{"compound": "scandium gallium nitride ScGaN₂", "space_group": "No. 156", "method": "RPBE", "remark": "doubtful: it includes the strain energy of another functional's geometry", "energy relative to the ordered P3̄m1 structure [meV atom⁻¹]": 2.962}